Compound, Space group, System, Functional, Calculated band gap [eV]
PbCdSn2Se4, P2/m, +1.5% uniaxial strain along [100], DFT (r2SCAN), 0.00
W₃Al₂Si₄, "C2, no. 5", -, revTPSS, 0.00
CaAgBi, "P6₃mc, no. 186", -, hybrid DFT (HSE06), 0.19
YGaP₂, "P4̄m2, no. 115", -, AM05, 0.15